First-principles data

Within BLYP, Heusler Co2TiGa is found to have a net spin moment of 0.25 Bohr magnetons per atom. In the lab, it shows a saturation moment per atom of 0.188 μB (L2_1).
calcite-type CoCO3 was studied in HSE06+D3 (remark: D3 may have made this false; in its own antiferromagnetic order), where its net spin moment equals 0.00 Bohr magnetons per atom.
Within B3LYP, Cr2AlC MAX phase (space group P63/mmc) (remark: in its own antiferromagnetic order) is found to have a net spin moment of 0.00 Bohr magnetons per atom.
C15 ZrV2 (space group Fd-3m) was studied in MS2 (remark: in its own antiferromagnetic order), where its net spin moment equals 0.00 Bohr magnetons per atom.